{"formula": "rutile SnO2", "sg": "P42/mnm", "case": "Al on Sn's site, charge 0, spin 1/2, about C2v symmetry, nucleus: Sn with 6 O at 2.07 to 2.10 Å, 3.67 Å from the atom with the most spin, mean of 2 alike", "xc": "r2SCAN on HSE06 geometries", "remark": "the isotropic part lacks core polarization", "isotropic component of the tin-119 hyperfine tensor [MHz]": 42.6, "anisotropic ¹¹⁹Sn hyperfine coupling constant b (A∥ = a + 2b) [MHz]": -0.41}